Simulation summary

At the rVV10 level, a freestanding sheet of CuTeSeCl in P21/c (N = 2 layers) shows an IP of 5.44 eV.
At the r2SCAN level, a Nb2MoZn(110) slab in P4/mmm (slab thickness = 9.2 Å) shows a density of states within about 0.2 eV of the Fermi energy of 0.762 states/eV per atom.
At the PBEsol level, Te-site I (I_Te) (site 5 of 7) in MgCd5HgTe7 in P1 (site fraction 1/14) shows a ΔE_sub of 0.47 eV.
At the HSE06 level, CaCu2O2 in I41/amd shows a mean atomic volume of 13.4 Å³/atom.